DFT results

At the r²SCAN level, Zr on Si's site in α-quartz SiO2 (space group P3221) (charge 0) shows a mean QTAIM charge q(O) of 4 atoms 1.9 Å from the centre of the defect of -1.45 e, a Bader effective charge of an individual Si atom at a distance of 3.2 Å from the defect center of 3.22 e, a mean QTAIM charge q(Si) of 3 atoms 3.3 Å from the centre of the defect of 3.22 e, a Bader effective charge of an individual O atom at a distance of 3.4 Å from the defect center of -1.62 e, a mean QTAIM charge q(O) of 2 atoms 3.5 Å from the centre of the defect of -1.62 e and a mean QTAIM charge q(O) of 3 atoms 3.6 Å from the centre of the defect of -1.62 e.